Crystal & Symmetry & Functional & Electronic band gap at the r2SCAN level without SOC [eV] \\
\hline
Ta$_{2}$Sr$_{3}$Li$_{6}$O$_{11}$ & #51 & DFT (r2SCAN) & 4.72 \\